Calculated properties

| formula | space group | case | theory | result |
|---|---|---|---|---|
| Li2BaSiTe4 | I-42m | (100) surface, 15.0 Å film | DFT-HSE06 | calculated smallest direct gap 1.795 eV |
| (100) V$_{10}$Mo surface | C2/m | film thickness 15.9 Å | DFT (LDA) | work function 3.9 eV |
| BaLa$_{2}$Co | P$\bar{3}$m1 | - | PET-OMat-S (machine-learned potential) | bulk modulus 19 GPa |
| TiTaCo2Al2 | Pm | - | AM05 | density of states within about 0.4 eV of the Fermi level 0.685 states/eV per atom |